Simulation summary

compound  symmetry  theory  result
V2W3  C2/m  PET-OMat-S (machine-learned potential)  Voigt–Reuss–Hill shear modulus 83.19 GPa; VRH Young's modulus 224.3 GPa
orthorhombic In₃GaAs₂P₂  Amm2  DFT-r2SCAN  Voigt–Reuss–Hill shear modulus 34.86 GPa; VRH Young's modulus 88.86 GPa; Poisson's ratio (Voigt–Reuss–Hill average) 0.275; empirically estimated Vickers hardness 5.264 GPa; aggregate compressional wave velocity V_P 4.705 km s⁻¹; shear sound speed (polycrystalline) 2.623 km s⁻¹